Simulation summary

Crystal & Symmetry & Functional & Result \\
\hline
Y$_4$HfIn$_5$ & P4/mmm, #123 & r²SCAN & occupation n_4d per Y atom 2.1; occupied Y 4d band center relative to the Fermi level -2.06 eV; occupation n_5d per Hf atom 3.1; occupied Hf 5d band center relative to the Fermi level -1.88 eV; occupation n_5s per In atom 1.1; occupied In 5s band center relative to the Fermi level -6.03 eV \\
LiTlSn$_2$Br$_6$ & R3, #146 & r2SCAN+rVV10 & occupation n_6s per Tl atom 2.0; normalized first moment of the occupied Tl 6s projected density of states about the VBM -4.62 eV; occupation n_6p per Tl atom 0.8; occupation n_5s per Sn atom 1.9; normalized first moment of the occupied Sn 5s projected density of states about the VBM -5.58 eV; occupation n_5p per Sn atom 1.5 \\
LaRh2Sb & Pnma & r²SCAN & occupation n_5d per La atom 2.1; occupied La 5d band center relative to the Fermi level -2.48 eV; occupation n_4f per La atom 0.2; occupied La 4f band center relative to the Fermi level -1.67 eV; occupation n_4d per Rh atom 8.5; occupied Rh 4d band center relative to the Fermi level -2.12 eV \\
La2Co3As4 & P-4m2 & r²SCAN & occupation n_5d per La atom 2.2; occupation n_4f per La atom 0.2; occupied La 4f band center relative to the Fermi level -1.82 eV; occupation n_3d per Co atom 7.9; occupied Co 3d band center relative to the Fermi level -1.89 eV; occupation n_4s per As atom 1.6 \\
ZrW$_2$Fe$_9$ & R$\bar{3}$m, #166 & r²SCAN & occupation n_4d per Zr atom 3.1; occupied Zr 4d band center relative to the Fermi level -2.55 eV; occupation n_5d per W atom 5.1; occupied W 5d band center relative to the Fermi level -2.58 eV; occupation n_3d per Fe atom 6.8; occupied Fe 3d band center relative to the Fermi level -2.66 eV \\
W$_{2}$NbMnLi$_{4}$O$_{12}$ & P1, No. 1 & r2SCAN+U & occupation n_3d per Mn atom 4.9; normalized first moment of the occupied Mn 3d projected density of states about the VBM -3.61 eV; occupation n_4d per Nb atom 2.5; normalized first moment of the occupied Nb 4d projected density of states about the VBM -4.83 eV; occupation n_5d per W atom 3.0; normalized first moment of the occupied W 5d projected density of states about the VBM -5.15 eV \\
CaPt2ZnAl & I-4m2 & r²SCAN & occupation n_5d per Pt atom 9.3; occupied Pt 5d band center relative to the Fermi level -3.51 eV; occupation n_3d per Zn atom 10; occupied Zn 3d band center relative to the Fermi level -7.38 eV; occupation n_3p per Al atom 2.4; occupied Al 3p band center relative to the Fermi level -3.86 eV \\
CaIrPdSn$_2$ & P4/nmm, #129 & r²SCAN & occupation n_5d per Ir atom 8.3; occupied Ir 5d band center relative to the Fermi level -2.58 eV; occupation n_4d per Pd atom 9.4; occupied Pd 4d band center relative to the Fermi level -3.31 eV; occupation n_5s per Sn atom 1.5; occupied Sn 5s band center relative to the Fermi level -7.89 eV \\
SrPdSn & P2$_1$/c, #14 & r²SCAN & occupation n_4d per Pd atom 9.5; occupied Pd 4d band center relative to the Fermi level -3.19 eV; occupation n_5s per Sn atom 1.6; occupied Sn 5s band center relative to the Fermi level -7.48 eV; occupation n_5p per Sn atom 3.3; occupied Sn 5p band center relative to the Fermi level -2.34 eV \\
CrNi2Pd6 & Fmmm & r²SCAN & occupation n_3d per Cr atom 4.8; occupied Cr 3d band center relative to the Fermi level -2.19 eV; occupation n_3d per Ni atom 8.7; occupied Ni 3d band center relative to the Fermi level -2.06 eV; occupation n_4d per Pd atom 9.3; occupied Pd 4d band center relative to the Fermi level -2.98 eV \\
Sr$_2$PtSbN & P4/mmm, #123 & r2SCAN+rVV10 & occupation n_2p per N atom 4.3; occupied N 2p band center relative to the Fermi level -4.69 eV \\
CoGa$_2$ & Cmcm, #63 & r²SCAN & occupation n_3d per Co atom 8.0; occupied Co 3d band center relative to the Fermi level -1.76 eV; occupation n_4s per Ga atom 1.0; occupied Ga 4s band center relative to the Fermi level -6.81 eV; occupation n_4p per Ga atom 2.2; occupied Ga 4p band center relative to the Fermi level -4.22 eV \\